Simulation summary

With RPBE, we obtain for IrNiSi [Amm2] a formation energy of -0.45 eV atom⁻¹.
With PBEsol, we obtain for ordered CaSe0.25Te0.75 [P-4m2] a formation energy of -1.47 eV atom⁻¹.